Calculated properties

ordered Ge₀.₅Si₀.₅ (R-3m) | r²SCAN | ΔEf 0.01 eV/atom